When Na4KCl5 [R-3m] is calculated with HSE, the volume is 24.3 Å^3/atom.
We ran PET-OMat-S (machine-learned potential) on GaNiCu3Zr [R3m] and found that its Debye temperature derived from elastic moduli is 326.6 K.